formula & symmetry & theory & cell volume per atom [Å^3/atom] \\
\hline
Sn3SiAs4S4 & P1 & HSE06+D3 & 27.2 \\